Computed values

Cs2CdSnTeSe3 (Cm) by DFT-HSE06 → density 4.918 g cm⁻³, mean NN distance 2.876 Å, cell length a 7.306 Å, length of lattice vector b 12.90 Å, c 7.169 Å, lattice parameter β (conventional cell) 120.5 °
Co1 Ni1 Pt1 (P3m1, No. 156), +3% equibiaxial strain in (11-20) by DFT-PBEsol → net magnetization 0.9 μ_B/atom
Br1 Cl3 Fr3 Rb1 (Amm2, No. 38) by PET-MAD-S 1.6 (machine-learned potential) → cell volume per atom 45 Å³/atom
Nb1 Sb1 V2 (Ama2, No. 40) by PET-MAD-S 1.6 (machine-learned potential) → cell volume per atom 16 Å³/atom
yttrium orthoscandate (Pnma, No. 62) by TASK → computed Eg^dir 5.761 eV
Ag3 Nb1 (P4/nmm, No. 129) by vdW-DF-cx → density of states N(E) averaged over approximately EF ± 0.2 eV 0.455 states/eV per atom
Cu3 Fe1 Ni3 (I4mm, No. 107) by DFT (LDA) → density of states N(E) averaged over approximately EF ± 0.2 eV 1.075 states/eV per atom, spin polarization ratio near the Fermi energy -29.73 %, largest on-site spin moment 2.269 μ_B
elemental silicon (P4_32_12, No. 96) by AM05 → median energy of optical excitations 2.721 eV
CrB-type VB (Cmcm), -4.5% uniaxial strain along [010], other dimensions held by PET-OMAD-S (machine-learned potential) → E(ε) − E(0) 36.76 meV per atom, uniaxial stress (tension positive) -31.91 GPa
La1 Pd1 Si2 (Cmcm, No. 63), +1.5% equibiaxial strain in (001) by DFT-HSE06 → computed band gap 0.0 eV
CaLi4As2 (C2/m), on the lattice of CaLi4P2 by LMBJ → directionally averaged hole effective mass (harmonic mean) 0.421 mₑ
F6 K2 Na1 Zn1 (I4/m, No. 87) by DFT-PBEsol → cell volume per atom 14 Å³/atom
Au2 C1 N1 Pb4 Rh2 (I4/mmm, No. 139) by DFT-HSE06 (remark: without LO-TO splitting) → ω_max(Γ) 937 cm⁻¹
C2 I6 La6 Si1 (C2/m, No. 12) by SevenNet-l3i5+D3(BJ) (machine-learned potential) → cell volume per atom 32 Å³/atom
LaNbP2 (R-3m) by DFT-PBEsol → K0 123 GPa
Ag1 B2 Cl8 Ni1 (P-3m1, No. 164) by DFT-PBEsol → cell volume per atom 21 Å³/atom